| Crystal | Case | Theory | Remark | Thermochemical threshold energy at 0 K [eV] |
|---|---|---|---|---|
| gas-phase dissociative ionization e⁻ + AlF3(py) → AlF3 + pyridine⁺ + 2 e⁻ | py: pyridine | B2GP-PLYP-D3(BJ)//ωB97X-D3(BJ) | not checked against measurements | 10.99 |